Computed values

CaCr6Ge6 in Amm2 / r2SCAN / modulus of rigidity (G) 77.7 GPa / elastic modulus 179 GPa / Poisson coefficient 0.15 / mass density 6.28 g/cc / bulk modulus of elasticity 82.2 GPa / universal anisotropy index A^U 0.20
La8GeSe7 in Fm-3m / r²SCAN+rVV10 / modulus of rigidity (G) 38.7 GPa / elastic modulus 98.7 GPa / Poisson coefficient 0.28 / mass density 6.33 g/cc / bulk modulus of elasticity 73.4 GPa / universal anisotropy index A^U 2.2
GeIrSe in P2₁ / r2SCAN / modulus of rigidity (G) 92.8 GPa / elastic modulus 230 GPa / Poisson coefficient 0.24 / mass density 10.5 g/cc / bulk modulus of elasticity 147 GPa / universal anisotropy index A^U 0.33
Er₆Zn₂₃Ge in Fm3̄m / r2SCAN / modulus of rigidity (G) 46.8 GPa / elastic modulus 119 GPa / Poisson coefficient 0.27 / mass density 8.55 g/cc / bulk modulus of elasticity 88.0 GPa / universal anisotropy index A^U 0.35
CaMg₆Zn₆ in Immm / r2SCAN / modulus of rigidity (G) 37.0 GPa / elastic modulus 90.7 GPa / Poisson coefficient 0.23 / mass density 3.97 g/cc / bulk modulus of elasticity 55.1 GPa / universal anisotropy index A^U 0.08
V10Ge7 in P-31m / r2SCAN / modulus of rigidity (G) 102 GPa / elastic modulus 241 GPa / Poisson coefficient 0.18 / mass density 7.06 g/cc / bulk modulus of elasticity 125 GPa / universal anisotropy index A^U 0.20
SrCdAs₂O₇ in P1̄ / r2SCAN / modulus of rigidity (G) 35.8 GPa / elastic modulus 92.7 GPa / Poisson coefficient 0.29 / mass density 5.09 g/cc / bulk modulus of elasticity 74.1 GPa / universal anisotropy index A^U 0.39
La₃CuO₂S₃ in Pnma / r2SCAN / modulus of rigidity (G) 45.3 GPa / elastic modulus 116 GPa / Poisson coefficient 0.28 / mass density 5.81 g/cc / bulk modulus of elasticity 89.8 GPa / universal anisotropy index A^U 0.29
YMg₄Ag in P6̄2m / r2SCAN / modulus of rigidity (G) 17.7 GPa / elastic modulus 47.4 GPa / Poisson coefficient 0.34 / mass density 3.57 g/cc / bulk modulus of elasticity 48.8 GPa / universal anisotropy index A^U 3.6
La5Y3Te8 in R-3m / r²SCAN+rVV10 / modulus of rigidity (G) 24.1 GPa / elastic modulus 64.0 GPa / Poisson coefficient 0.33 / mass density 6.45 g/cc / bulk modulus of elasticity 63.3 GPa / universal anisotropy index A^U 7.6
SrGeTeO₆ in P312 / r2SCAN / modulus of rigidity (G) 56.2 GPa / elastic modulus 144 GPa / Poisson coefficient 0.28 / mass density 5.24 g/cc / bulk modulus of elasticity 102 GPa / universal anisotropy index A^U 1.2
Ta3Cr3N in Fd-3m / r2SCAN / modulus of rigidity (G) 141 GPa / elastic modulus 358 GPa / Poisson coefficient 0.27 / mass density 12.8 g/cc / bulk modulus of elasticity 257 GPa / universal anisotropy index A^U 0.02
Na3As in Fm-3m / r2SCAN / modulus of rigidity (G) 15.5 GPa / elastic modulus 39.1 GPa / Poisson coefficient 0.26 / mass density 2.70 g/cc / bulk modulus of elasticity 27.5 GPa / universal anisotropy index A^U 5.1; vs observed: Na3As (P63/mmc): density 2.37 g/cm³ (X-ray density); Na3As (β): bulk modulus 35.4 GPa
Zr3MoMn8 in P1 / r2SCAN / modulus of rigidity (G) 76.2 GPa / elastic modulus 178 GPa / Poisson coefficient 0.16 / mass density 7.04 g/cc / bulk modulus of elasticity 88.3 GPa / universal anisotropy index A^U 0.03
MgFeGa4O8 in Cm / r²SCAN+U / modulus of rigidity (G) 55.1 GPa / elastic modulus 151 GPa / Poisson coefficient 0.37 / mass density 5.54 g/cc / bulk modulus of elasticity 188 GPa / universal anisotropy index A^U 3.3
Zr₃Se₂ in I4/mmm / r²SCAN+rVV10 / modulus of rigidity (G) 51.4 GPa / elastic modulus 124 GPa / Poisson coefficient 0.21 / mass density 6.62 g/cc / bulk modulus of elasticity 54.3 GPa / universal anisotropy index A^U 2.4